Computed values

We ran r2SCANh on LaNb$_2$O$_6$ (Pmma, No. 51) and found that its ΔH$_f$ is -3.19 eV atom⁻¹.
We ran r²SCAN on MgTiPt2 (I4/mmm) and found that its modulus of rigidity is 75 GPa and its E-modulus is 198 GPa.
When the Ti$_2$MoHg(001) surface (P4/mmm, No. 123) is calculated with r2SCAN+rVV10, the surface energy σ is 1.77 J/m².
We ran r²SCAN on NiSiTe (R-3m) and found that its modulus of rigidity is 21 GPa and its E-modulus is 54 GPa.
We ran r2SCAN+rVV10 on IrAsSe (Pmn2$_1$, No. 31) and found that its calculated smallest direct gap is 1.58 eV.
We ran r²SCAN on the (21-30) surface of Rb3Nd3SeS5 (P63) and found that its surface energy σ is 0.58 J/m².
We ran r2SCAN+rVV10 on MoIn$_{32}$Sn$_{15}$Te$_{16}$ (P$\bar{4}$, No. 81) and found that its ΔH$_f$ is -0.13 eV atom⁻¹.
When Hg$_{18}$GeS$_{20}$ (P$\bar{4}$2m, No. 111) is calculated with HSE06, the calculated energy gap is 0.65 eV.
We ran DD-r2SCANH with spin-orbit coupling on olivine-type dicalcium germanate and found that its minimum direct energy gap less the fundamental gap with the dielectric-dependent hybrid DD-r²SCANH is 0.06 eV.
We ran r²SCAN on NaBe$_4$NbO$_7$ (P6$_3$mc, No. 186) and found that its ΔH$_f$ is -2.87 eV atom⁻¹.
When MgPd2Al (Fm-3m) is calculated with r²SCAN, the incompressibility is 137 GPa.
We ran r²SCAN on LiY7Ir16O48 (Cm) and found that its largest atomic magnetic moment is 0.67 μ_B, its saturation magnetization is 0.00 T, its Fermi-level spin polarization magnitude is 21 % and its magnetic energy difference ΔE = E$_{other}$ − E$_{FM}$ (lowest-energy other order) is -36.3 meV per magnetic atom.